| crystal | case | functional | remark | ΔE_diss(0 K) [eV] |
|---|---|---|---|---|
| gas-phase dissociation HfCp2Cl⁻ → HfCp2 + Cl⁻ | - | ωB97M-V//ωB97X-D3(BJ) | not checked against measurements; a ground state's spin is unsure | 2.31 |
| the gas-phase dissociation TeOCl⁻ → TeO + Cl⁻ | - | ωB97M-V//ωB97X-D3(BJ) | not checked against measurements; a ground state's spin is unsure | 1.20 |
| reaction GeOI⁺(g, rearranged) → GeO(g) + I⁺(g) | - | ωB97M-V//ωB97X-D3(BJ) | not checked against measurements | 2.52 |
| gas-phase dissociation BMe2(iPr)⁺ → BMe2 + iPr⁺ | - | ωB97M-V//ωB97X-D3(BJ) | not checked against measurements | 2.47 |
| the gas-phase dissociation PH(SiH3)⁻ → PH + SiH3⁻ | - | ωB97M-V//ωB97X-D3(BJ) | not checked against measurements | 3.29 |
| gas-phase dissociation SiI(NMe2)3⁺ → Si(NMe2)3 + I⁺ | - | ωB97M-V//ωB97X-D3(BJ) | not checked against measurements | 6.26 |
| gas-phase dissociation Rh(MeCp)(cod)⁺ → Rh(cod) + MeCp⁺ | cod: 1,5-cyclooctadiene | ωB97M-V//ωB97X-D3(BJ) | not checked against measurements; a ground state's spin is unsure | 5.51 |
| gas-phase dissociation RhCp(C2Me2)(CO)⁻ (rearranged) → RhCp(CO)⁻ + MeC≡CMe | C2Me2: 2-butyne | ωB97M-V//ωB97X-D3(BJ) | not checked against measurements | 0.38 |
| gas-phase S atom loss from VS⁺ to form V⁺ | - | ωB97M-V//ωB97X-D3(BJ) | not checked against measurements; unsure, as CCSD(T) disagrees; spin-contaminated | 3.18 |
| gas-phase dissociation SnMe3(dmp)⁺ (rearranged) → SnMe3 + dmp⁺ (rearranged) | dmp: 3-dimethylaminopropyl | ωB97M-V//ωB97X-D3(BJ) | not checked against measurements | 0.77 |
| the gas-phase dissociation ZrCl4(PMe3)⁺ → ZrCl4 + PMe3⁺ | - | ωB97M-V//ωB97X-D3(BJ) | not checked against measurements | 0.36 |
| gas-phase dissociation Ru(EtCp)Me⁺ → Ru(EtCp) + CH3⁺ | - | ωB97M-V//ωB97X-D3(BJ) | not checked against measurements | 5.95 |
| the gas-phase dissociation BHMe⁺ → BMe + H⁺ | - | ωB97M-V//ωB97X-D3(BJ) | not checked against measurements | 9.66 |
| O⁻ formation from gas-phase AlOF₂⁻ by neutral loss of AlF₂ | - | ωB97M-V//ωB97X-D3(BJ) | not checked against measurements | 6.52 |
| F⁻ formation from gas-phase SnF₂(NH₂)₂⁻ by neutral loss of SnF(NH₂)₂ | - | ωB97M-V//ωB97X-D3(BJ) | not checked against measurements | 2.71 |
| gas-phase formation of OH⁻ from Ni(OH)⁻ by loss of atomic Ni | - | ωB97M-V//ωB97X-D3(BJ) | not checked against measurements; the double hybrid and the other functionals disagree; a ground state's spin is unsure | 2.72 |
| gas-phase dissociation MoCl5(OMe2)⁺ → MoCl4(OMe2) + Cl⁺ | - | ωB97M-V//ωB97X-D3(BJ) | not checked against measurements; far from the other functionals | 5.64 |
| gas-phase dissociation Cu(acac)(C2H4)⁺ → Cu(acac)⁺ + C2H4 | acac: acetylacetonato | ωB97M-V//ωB97X-D3(BJ) | not checked against measurements; the double hybrid and the other functionals disagree | 1.54 |
| dissociation of gaseous SnCl₂(OH)₂⁻ into SnCl₂(OH) and OH⁻ | - | ωB97M-V//ωB97X-D3(BJ) | not checked against measurements | 3.94 |
| the gas-phase dissociation TiI4⁻ → TiI3⁻ + I | - | ωB97M-V//ωB97X-D3(BJ) | not checked against measurements; unsure, as CCSD(T) disagrees | 2.72 |
| gas-phase dissociation InMe2(NSi2H6)⁻ → InMe(NSi2H6)⁻ + CH3 | - | ωB97M-V//ωB97X-D3(BJ) | not checked against measurements | 1.43 |
| reaction RuH₂F⁺(g, rearranged) → RuHF(g) + H⁺(g) | - | ωB97M-V//ωB97X-D3(BJ) | not checked against measurements; a ground state's spin is unsure | 7.55 |
| formation of the H⁺ fragment ion from gaseous TaH₃⁺ by neutral loss of TaH₂ | - | ωB97M-V//ωB97X-D3(BJ) | not checked against measurements; a ground state's spin is unsure | 8.92 |
| gas-phase dissociation HfI(NMe2)⁺ → Hf(NMe2) + I⁺ | - | ωB97M-V//ωB97X-D3(BJ) | not checked against measurements; includes a large, rough spin-orbit shift | 7.33 |
| bond cleavage in gaseous WFCl⁻ yielding WCl⁻ and a neutral F atom | - | ωB97M-V//ωB97X-D3(BJ) | not checked against measurements; a ground state's spin is unsure | 6.10 |
| gas-phase dissociation Ru(EtCp)Me⁻ → Ru(EtCp) + CH3⁻ | - | ωB97M-V//ωB97X-D3(BJ) | not checked against measurements; a ground state's spin is unsure | 3.30 |
| gas-phase dissociation Ca(O2CH)2⁺ (rearranged) → Ca(O2CH) + O2CH⁺ (rearranged) | - | ωB97M-V//ωB97X-D3(BJ) | not checked against measurements | 3.45 |
| gas-phase dissociation TiCpBr3⁺ → TiCpBr2 + Br⁺ | - | ωB97M-V//ωB97X-D3(BJ) | not checked against measurements; far from the other functionals | 5.11 |
| gas-phase dissociation AlMe3(thf)⁺ → AlMe3⁺ + THF | thf: tetrahydrofuran | ωB97M-V//ωB97X-D3(BJ) | not checked against measurements | 2.20 |
| the gas-phase dissociation GeH3(iBu)⁺ → GeH3⁺ + iBu | - | ωB97M-V//ωB97X-D3(BJ) | not checked against measurements | 1.86 |
| gas-phase dissociation W(NMe2)⁺ → W + NMe2⁺ | - | ωB97M-V//ωB97X-D3(BJ) | not checked against measurements; includes a large, rough spin-orbit shift; a ground state's spin is unsure; the ion is taken intact, though it has a lower isomer | 5.86 |
| the gas-phase dissociation AlMe(OMe)⁺ → Al(OMe) + CH3⁺ | - | ωB97M-V//ωB97X-D3(BJ) | not checked against measurements | 4.72 |